{"compound": "dangling orbital on arsenic back-bonded to two Ga atoms close to where Al2O3 meets the As-terminated (001) face of GaAs", "system": "0.7 Å into the GaAs from interface 1, the upper As-terminated (001) face of GaAs against Al2O3, total charge 0, reaction: As-H + H′2 → As-H′ + HH′", "method": "r2SCAN+rVV10", "remark": "one path at one site in one model; an end point may not be fully relaxed; the path dips below its end; not checked against measurements", "E_final − [E(isolated neutral passivated site) + E(H2, gas)] [eV]": 0.21}